Calculated properties

At the r2SCAN+rVV10 level, a (210)-oriented surface of cubic Cd3BeTe4 in No. 215 shows a surface energy σ of 0.47 J m-2.
At the DFT (r2SCAN) level, the (110) surface of Cu2SiTe3 in Cc shows a surface energy σ of 0.35 J m-2.
According to DFT (r2SCAN), the (40-41) surface of Ti6TaRu7 in R-3 has a surface energy σ of 3.06 J m-2.
According to DFT (r2SCAN), a (21-31)-oriented surface of CaCu5-type ThNi5 has a surface energy σ of 2.16 J m-2.
At the r2SCAN+rVV10 level, a (021)-oriented surface of monoclinic MgIn4Al2SiP8 in No. 3 shows a surface energy σ of 0.95 J m-2.
According to DFT (r2SCAN), the (10-12) surface of SrO2 in P3121 (remark: perhaps lowered by a distortion) has a surface energy σ of 0.47 J m-2.
According to DFT (r2SCAN), a (101)-oriented surface of monoclinic Sr2Ni2GeP in No. 4 (spin-unpolarized) has a surface energy σ of 1.02 J m-2.
At the DFT (r2SCAN) level, a (112)-oriented surface of orthorhombic Ta4PtZn2 in No. 65 shows a surface energy σ of 2.50 J m-2.
At the r2SCAN+rVV10 level, a (101)-oriented surface of tetragonal AgZnAuSiS4 in No. 82 shows a surface energy σ of 0.47 J m-2.
At the DFT (r2SCAN) level, a (010)-oriented surface of orthorhombic ordered In0.5Ga0.5As in No. 26 shows a surface energy σ of 0.53 J m-2.
According to DFT (r2SCAN), a (101)-oriented surface of tetragonal NbV2O6 in No. 136 has a surface energy σ of 1.04 J m-2.
At the DFT (r2SCAN) level, a (110)-oriented surface of triclinic Al7RhO12 in No. 2 shows a surface energy σ of 0.88 J m-2.